Computed values

Within N12, LaSc3As4Se4 (Pm, #6) is found to have a ΔH_f of -1.2 eV/atom. Cd6SnS3Se4 (Cm) (-2% biaxial strain in the (001) plane) was studied in r2SCAN, where its maximum distance from Se to its first-shell neighbors equals 2.949 angstrom and its ε_⊥ (normal to the (001) plane) equals 1.869 %. Within r2SCAN, L12 Fe3Pt (+0.5% biaxial strain parallel to (111)) (remark: doubtful) is found to have a strain energy per atom of -2.308 meV atom⁻¹. Within AM05, Sn3Si4Ge7 (R3m) (R3m order with 43% unlike pairs) is found to have a relative energy vs. the R3m ordering with 29% heteroatomic pairs of -0.405 meV atom⁻¹. Within HSE06+D3(BJ), Mo2Re2S5TeSe2 (Pm) (+1.5% uniaxial strain along [100], other dimensions held) is found to have a DOS within ~0.4 eV of E_F of 0.310 states/eV per atom, a strain energy per atom of 1.983 meV atom⁻¹ and an applied uniaxial stress (σ > 0 for tension) of 2.371 GPa. FePtNi3 (Cmcm) was studied in PBEsol+DMFT, where its max. long-lived d moment (PM state) equals 2.562 μ_B and its max. instantaneous d moment equals 2.780 μ_B. MgCd4STe4 (I-4m2, #119) was studied in HSE06, where its calculated lowest direct band-gap energy E_dir equals 1.841 eV. Within HSE06+D3(BJ), TaPt2Se3Te3 (Cm, #8) is found to have a calculated energy band gap of 0.0 eV. Sc4Te3Se (Cmmm, #65) ([100] axis strained uniaxially by +2.4%) was studied in r2SCAN, where its DOS within ~0.2 eV of E_F equals 0.618 states/eV per atom, its strain energy per atom equals 2.781 meV atom⁻¹ and its applied uniaxial stress (σ > 0 for tension) equals 1.582 GPa. Within r2SCAN, V6GaIr (Pm-3, #200) is found to have a ΔH_f of -0.4 eV/atom. Within HSE12, Pd7Al (I4/mmm) is found to have a volume per atom of 15 Å^3/atom. Ti4AuAsN2 (P-6m2) was studied in r2SCAN, where its lattice constant a equals 3.110 angstrom, its c lattice constant equals 12.55 angstrom, its crystallographic density D_x equals 7.764 g cm⁻³ and its average distance from each atom to its closest neighbor equals 2.257 angstrom.